Within r2SCAN meta-GGA, interface diffusion of Ru along the Rh(111)‖3C-SiC(111) coincidence interface (Si-terminated 3C-SiC) (4:3 surface unit cells, twist angle 30°, in-plane strain in SiC of 0.7% and 0.7%) (remark: this method missed its lab check; an idealized interface) is found to have a migration energy of the Ru–vacancy pair on Rh sites along [-101] of 2.04 eV and a migration energy of the Ru–vacancy pair on Rh sites along [1-21] of 2.04 eV.
Within r2SCAN+rVV10, the initially clean (100) surface of NbN after 5.2 N per nm² have each been replaced by 3 Cl (cell area 0.78 nm²) (remark: a rebuilt layer, which a real surface needn't reach; the slab may be too thin) is found to have a broken backbonds per supercell of 4.
Within r2SCAN meta-GGA, a substitutional vanadium impurity at the Li site in ferroelectric LiNbO3 (remark: this charge state isn't settled) is found to have a shortest V–O bond length, q = +4 of 1.77 angstrom, a displacement of V from the lattice site in charge state +4 of 0.04 angstrom, a shortest V–O bond length, q = +3 of 1.79 angstrom, a displacement of V from the lattice site in charge state +3 of 0.12 angstrom, a shortest V–O bond length, q = +2 of 1.94 angstrom and a displacement of V from the lattice site in charge state +2 of 0.14 angstrom.
Within rev-vdW-DF2//r2SCAN+rVV10, the removal of one surface atom as GeO(g) on clean Si0.5Ge0.5(100)-p(2×2) with asymmetric dimers after uptake of 6.5 O/nm² (cell area 1.23 nm²) (remark: not checked against measurements; a rebuilt layer, which a real surface needn't reach; an upper bound; one random arrangement of the alloy) is found to have an E_rem, lowest value among the sites found, any ligands sourced from the surface of 3.51 eV.
Within r2SCAN+rVV10, a short-circuited TiN(111)/Hf0.5Zr0.5O2(001)/TiN(111) capacitor with a polar Pca2_1 film and N-terminated electrodes (10-cation-layer ordered-alloy film, NaCl-type TiN coherently strained to it, single domain, atomically abrupt interfaces, cubic fluorite as the polarization reference) (remark: not checked against measurements; an electrode reconstructed) is found to have an electric field across the film thickness (negative when opposing the polarisation) of 7.4 MV/cm.
Within r2SCAN+rVV10, the band of the bend of OH bonded to Si (mixed with the Si-O stretch of OH bonded to Si; the lower in wavenumber of 2 such; one mode per cell) at the reacting site after the step O-HfCl3* + H2O2 → O-HfCl2(OOH)* + HCl (earlier: HfCl4 binds at O-H and loses Cl as HCl) on hydroxylated α-cristobalite SiO2(101) (single silanols, 4.9 OH/nm²) (simulation cell of 1.6 nm²) (remark: not checked against measurements; the product may have lower forms) is found to have an IR intensity per cell with the field normal to the surface of 81 km/mol.
Within transition-state theory on r2SCAN+rVV10, the reaction Ga(CH3)2* + H* → GaCH3* + CH4(g) (elimination from an adsorbed fragment; the group's CH3 leaves with the other site's H) at two bonded surface atoms (Al-H and N-Ga(CH3)2) on otherwise clean AlN(10-10) surface (surface supercell of 1.23 nm²) (remark: not checked against measurements; the forward barrier counts from a state in which a bond has already changed; the surface rearranged as it relaxed) is found to have a common logarithm of the rate constant in s⁻¹ for going from an intermediate over the barrier at 1100 °C of 7.9, a common logarithm of the rate constant in s⁻¹ for going from an intermediate over the barrier at 1350 °C of 8.8 and a common logarithm of the rate constant in s⁻¹ for going from an intermediate over the barrier at 1600 °C of 9.5.
Within DFT-LDA, wurtzite AlN with O on 6.25% of the anion sites and compensating vacancies on 2.08% of the cation sites ((0001) film at +3% biaxial strain, Al47N45O3 cell, uniform polarization reversal through the layered hexagonal structure) (remark: the same calculation in r2SCAN+rVV10 missed its lab check; real films switch at far lower fields) is found to have a forward intrinsic coercive field (maximum-slope estimate from the switching path) of 20.7 MV/cm and a homogeneous-switching coercive field from the path's steepest slope, backward of 20.7 MV/cm.
Within harmonic transition-state theory on RPBE//rev-vdW-DF2, MoO2(acac)2* → MoO(acac)2* + O* on Mo(110) with 11.4 Si/nm² preadsorbed (1.75 nm² cell, acac: acetylacetonate) (remark: the surface itself rearranges; only an estimate, as no saddle converged; may be too fast, as any rise to the separated fragments isn't counted) is found to have a log10 of the rate constant of the forward reaction in s⁻¹ at 200 °C of -10.6, a log10 of the rate constant of the forward reaction in s⁻¹ at 300 °C of -6.6, a log10 of the rate constant of the forward reaction in s⁻¹ at 400 °C of -3.8 and a common logarithm of the reaction probability per molecule striking the surface from the gas at 300 °C of -12.5.
Zn migration by the vacancy mechanism in θ-Al2O3 (C2/m) (path: the lowest for long-range travel along one line, on Al's site, paired with a vacancy of Al, charge -4) was studied in HSE06 hybrid DFT (remark: the pair may not be bound; a rival form or path lies close; not checked against measurements), where its activation volume for migration (positive when the barrier increases with pressure) equals 12.2 Å^3, its dE_m/dε for in-plane biaxial strain, (001) plane (ε > 0 in tension) equals -296 meV/% and its change in migration barrier per unit tensile strain, uniaxial stress along [100] equals 39 meV/%.
Within RPBE//rev-vdW-DF2, SiH2Cl2 adsorbed on Si-terminated NbSi2(10-12) precovered with 6.5 Br per nm² (A = 1.53 nm²) (remark: the same calculation in rev-vdW-DF2 missed its lab check on clean surfaces; the surface itself rearranges; an adsorbed state may be short-lived) is found to have an adsorbate binding energy (negative = attractive) of 0.24 eV.
Within dielectric-dependent range-separated hybrid r2SCAN, an adatom of H on free-standing monolayer TiS3 (remark: the same atoms are lower as another defect; such values missed their lab check) is found to have a (0/1-) charge transition level above the VBM of 1.13 eV, a (0/1-) charge transition level below the CBM of 0.37 eV and a vacuum-referenced (0/-1) charge transition level of -4.89 eV.